First-principles data

Mg2Y3 (P4/mmm), at 4.5 GPa / DFT (r2SCAN) / unit-cell edge length a 3.659 Å / unit-cell edge length c 19.71 Å / density 3.970 g/cm^3 / average nearest-neighbor distance ⟨dNN⟩ 3.225 Å / d_min(Mg–first shell) 3.194 Å / maximum distance from Mg to its first-shell neighbors 3.201 Å
LaSi3 (Pm-3m) / hybrid DFT (HSE06) / formation energy -0.11 eV atom⁻¹